Simulation summary

triclinic ordered Cs<sub>0.5</sub>Na<sub>0.5</sub>FeBr<sub>4</sub> (P-1) | r²SCAN+U+rVV10 | volume per atom 35.1 Å³ per atom
rhombohedral CsPtF<sub>6</sub> (R-3m) | DFT-r2SCAN | volume per atom 18.6 Å³ per atom
monoclinic C<sub>16</sub>H<sub>12</sub>O<sub>3</sub> (P2<sub>1</sub>) | r²SCAN+rVV10 | volume per atom 9.2 Å³ per atom
monoclinic Li<sub>2</sub>Ba<sub>2</sub>UN<sub>4</sub> (C2/m) | DFT-r2SCAN | volume per atom 14.8 Å³ per atom
tetragonal Pd<sub>2</sub>PtZn<sub>3</sub> (P4/mmm) | DFT-r2SCAN | volume per atom 14.0 Å³ per atom
tetragonal Ti<sub>5</sub>VZn<sub>2</sub> (I4/mmm) | DFT-r2SCAN | volume per atom 16.1 Å³ per atom
Ag6CuF12 (R-3) | DFT-r2SCAN | volume per atom 14.2 Å³ per atom
orthorhombic ordered Sr<sub>0.5</sub>Ca<sub>1.5</sub>Au (Pmc2<sub>1</sub>) | DFT-r2SCAN | volume per atom 30.1 Å³ per atom
monoclinic NpH<sub>2</sub>Cl<sub>8</sub> (C2/m) | r²SCAN+rVV10 | volume per atom 25.2 Å³ per atom
tetragonal CaSc<sub>2</sub>GaO (P4/mmm) | DFT-r2SCAN | volume per atom 17.8 Å³ per atom
Na2CrZr2S6 (C2/m) | DFT-r2SCAN | volume per atom 20.9 Å³ per atom
orthorhombic Ag<sub>3</sub>InSn<sub>2</sub> (Cmcm) | DFT-r2SCAN | volume per atom 22.5 Å³ per atom
TlSrMn2Br8 (P-3) | r²SCAN+U+rVV10 | volume per atom 33.5 Å³ per atom
C11H13NO3S (P-1) | r²SCAN+rVV10 | volume per atom 8.8 Å³ per atom
MnCl2F (C2/m) | r²SCAN+U | volume per atom 20.5 Å³ per atom
tetragonal Sc<sub>2</sub>MnCuC (P4/mmm) | DFT-r2SCAN | volume per atom 15.5 Å³ per atom